Calculated properties

## a-Ga-Zn-O (cation ratio Ga:Zn = 1:1), O atom (bonded to 3 Ga at 1.87 to 2.07 Å), quenched, defect-free, sample ID 4
LAK on r2SCAN geometries results
remark: such values missed their lab check; a learned potential made the glass
quadrupole coupling C_Q of ¹⁷O: 4.81 MHz